DFT results

| compound | symmetry | system | functional | density of states within about 0.2 eV of the Fermi level [states/eV per atom] |
|---|---|---|---|---|
| IrRhGe4 | I41/amd | (110) surface, 6.2 Å film | PBEsol | 0.505 |
| Mo3Ru5 | P-6m2, No. 187 | (11-20) slab, film thickness 6.8 Å | PBEsol | 1.200 |